Computed values

Crystal & Symmetry & Theory & Result \\
\hline
rhombohedral Y₂Re₂I & R3̄m & r2SCAN+rVV10 & largest principal value of the plasma frequency tensor 2.76 eV; middle plasma frequency divided by the lowest 3.8 \\
tetragonal KRu₂As₂ & I4/mmm & r2SCAN+rVV10 & largest principal value of the plasma frequency tensor 4.14 eV; ħω_p,max − ħω_p,min 1.98 eV \\
hexagonal Rh₃InPb₂ & P6/mmm & r2SCAN+rVV10 & largest principal value of the plasma frequency tensor 6.52 eV; ħω_p,max − ħω_p,min 4.18 eV \\
orthorhombic K₂PdH₃ & Immm & r2SCAN+rVV10 & largest principal value of the plasma frequency tensor 5.36 eV; ħω_p,max − ħω_p,min 4.34 eV \\
tetragonal Zr₂P₃Se & P4mm & r2SCAN+rVV10 & largest principal value of the plasma frequency tensor 5.76 eV; ħω_p,max − ħω_p,min 4.39 eV \\
tetragonal ScAg₂Zn₃ & P4/mmm & r2SCAN+rVV10 & largest principal value of the plasma frequency tensor 6.00 eV; ħω_p,max − ħω_p,min 0.68 eV \\
orthorhombic Ca₃Sn₂Ge₃ & Cmcm & r2SCAN+rVV10 & largest principal value of the plasma frequency tensor 5.43 eV; ħω_p,max − ħω_p,min 3.99 eV \\
hexagonal Li₂IrPt & P6̄m2 & r2SCAN+rVV10 & largest principal value of the plasma frequency tensor 8.49 eV; ħω_p,max − ħω_p,min 7.62 eV \\